Calculated properties

According to HSE, a Si dangling bond (backed by three Si, a model of the Pb1 centre) near the interface of SiO2 on Si(001) under 1.5% biaxial tension (Fermi level at the VBM of Si, H2 molecules as reference, 1.1 Å into Si from interface 1) (remark: one site in one model; not checked against measurements) has an E^f (q = +1), H-passivated site as reference of 1.05 eV, an E^f (q = 0), H-passivated site as reference of 1.08 eV and an E^f (q = -1), H-passivated site as reference of 2.10 eV.